First-principles data

With r2SCAN, we obtain for orthorhombic SnCa7Ge2N2 (Cmmm) a principal EFG component Vzz at the Sn site of -2.52 ×10²¹ V/m², an EFG asymmetry (Sn) of 0.33, a principal EFG component Vzz at the Ge site of -15.5 ×10²¹ V/m², an EFG asymmetry (Ge) of 0.82, a magnitude of the Ge quadrupole coupling constant of 73.3 MHz and a maximum germanium nuclear quadrupole resonance (NQR) frequency of 11.5 MHz.